1. polar orthorhombic HfO<sub>2</sub> [Pca2<sub>1</sub>], hydrogen interstitial complexed with magnesium at the hafnium position, most stable geometry for each charge state: r2SCAN (remark: the pair may not be bound; not checked against measurements) lowest eigenvalue of the elastic dipole tensor in charge state -3, with the Fermi level at the VBM (positive for lattice expansion) 1.2 eV, intermediate principal double-force moment of the defect (elastic dipole, positive = expansive), charge -3, Fermi level at the top of the valence band 12.2 eV, largest principal value of the elastic dipole tensor in charge state -3 with the Fermi level at the VBM (positive for lattice expansion) 15.4 eV
2. HfZrO4 [Pc], Pt on Hf's site, an ordered alloy, in its lowest form at each charge: DD-r2SCAN (remark: not checked against measurements) lowest principal elastic dipole moment at charge 0 (positive sign: defect expands the lattice) -3.7 eV, intermediate eigenvalue of the elastic dipole tensor in charge state 0 (positive for lattice expansion) 1.4 eV, largest principal value of the elastic dipole tensor in charge state 0 (positive for lattice expansion) 8.7 eV
3. 4H-SiC, gold interstitial, in the lowest-energy configuration along its migration path: PBEsol (remark: a rival form or path lies close; not checked against measurements) lowest eigenvalue of the elastic dipole tensor in charge state +1, with the Fermi level at the VBM (positive for lattice expansion) 20.6 eV, intermediate principal double-force moment of the defect (elastic dipole, positive = expansive), charge +1, Fermi level at the top of the valence band 27.6 eV, largest principal value of the elastic dipole tensor in charge state +1 with the Fermi level at the VBM (positive for lattice expansion) 38.6 eV
4. C [Fd-3m], interstitial C next to interstitial H, in its lowest form at each charge: DD-r2SCAN lowest eigenvalue of the elastic dipole tensor in charge state +1, with the Fermi level at the VBM (positive for lattice expansion) 21.4 eV, intermediate principal double-force moment of the defect (elastic dipole, positive = expansive), charge +1, Fermi level at the top of the valence band 27.1 eV, largest principal value of the elastic dipole tensor in charge state +1 with the Fermi level at the VBM (positive for lattice expansion) 62.0 eV
5. bixbyite In2O3 [Ia-3], F on O's site next to N on O's site, in its lowest form at each charge: DD-r2SCAN (remark: the supercell may bias an open shell's anisotropy; not checked against measurements) lowest eigenvalue of the elastic dipole tensor in charge state +1, with the Fermi level at the VBM (positive for lattice expansion) 3.6 eV, intermediate principal double-force moment of the defect (elastic dipole, positive = expansive), charge +1, Fermi level at the top of the valence band 4.2 eV, largest principal value of the elastic dipole tensor in charge state +1 with the Fermi level at the VBM (positive for lattice expansion) 8.2 eV
6. diamond cubic Si [Fd-3m], Pt on Si's site, in its lowest form at each charge: HSE06 lowest eigenvalue of the elastic dipole tensor in charge state +1, with the Fermi level at the VBM (positive for lattice expansion) -3.9 eV, intermediate principal double-force moment of the defect (elastic dipole, positive = expansive), charge +1, Fermi level at the top of the valence band -3.2 eV, largest principal value of the elastic dipole tensor in charge state +1 with the Fermi level at the VBM (positive for lattice expansion) 4.7 eV
7. monoclinic ZrO2 [P21/c], Ta on Zr's site, in its lowest form at each charge: r2SCAN (remark: not checked against measurements) lowest eigenvalue of the elastic dipole tensor in charge state +1, with the Fermi level at the VBM (positive for lattice expansion) -8.6 eV, intermediate principal double-force moment of the defect (elastic dipole, positive = expansive), charge +1, Fermi level at the top of the valence band -5.0 eV, largest principal value of the elastic dipole tensor in charge state +1 with the Fermi level at the VBM (positive for lattice expansion) -3.2 eV
8. hcp Ru, nitrogen interstitial, in the lowest-energy configuration along its migration path: RPBE (remark: a rival form or path lies close; the same calculation in PBEsol missed its lab check) lowest eigenvalue of the elastic dipole tensor (positive for lattice expansion) 14.9 eV, intermediate principal elastic dipole component (sign convention: positive = expansive) 14.9 eV, maximum eigenvalue of the elastic dipole tensor P<sub>ij</sub> (positive = expansive) 15.8 eV
9. alpha-quartz SiO<sub>2</sub>, osmium at the silicon position, most stable geometry for each charge state: HSE06 (remark: the spin is unsure; not checked against measurements) lowest principal elastic dipole moment at charge 0 (positive sign: defect expands the lattice) -2.5 eV, intermediate eigenvalue of the elastic dipole tensor in charge state 0 (positive for lattice expansion) 3.3 eV, largest principal value of the elastic dipole tensor in charge state 0 (positive for lattice expansion) 5.0 eV
10. rutile SnO<sub>2</sub> [P4<sub>2</sub>/mnm], copper at the tin position, most stable geometry for each charge state: DD-r2SCAN (remark: the supercell may bias an open shell's anisotropy; not checked against measurements) lowest eigenvalue of the elastic dipole tensor in charge state -1, with the Fermi level at the VBM (positive for lattice expansion) -9.4 eV, intermediate principal double-force moment of the defect (elastic dipole, positive = expansive), charge -1, Fermi level at the top of the valence band -6.5 eV, largest principal value of the elastic dipole tensor in charge state -1 with the Fermi level at the VBM (positive for lattice expansion) -5.7 eV
11. θ-Al<sub>2</sub>O<sub>3</sub>, oxygen divacancy, most stable geometry for each charge state: HSE06 (remark: not checked against measurements) lowest eigenvalue of the elastic dipole tensor in charge state +2, with the Fermi level at the VBM (positive for lattice expansion) -2.2 eV, intermediate principal double-force moment of the defect (elastic dipole, positive = expansive), charge +2, Fermi level at the top of the valence band 1.5 eV, largest principal value of the elastic dipole tensor in charge state +2 with the Fermi level at the VBM (positive for lattice expansion) 7.6 eV
12. A-type La<sub>2</sub>O<sub>3</sub>, titanium at the lanthanum position, most stable geometry for each charge state: HSE06 (remark: the supercell may bias an open shell's anisotropy; not checked against measurements) lowest principal elastic dipole moment at charge 0 (positive sign: defect expands the lattice) -7.1 eV, intermediate eigenvalue of the elastic dipole tensor in charge state 0 (positive for lattice expansion) -6.3 eV, largest principal value of the elastic dipole tensor in charge state 0 (positive for lattice expansion) 0.4 eV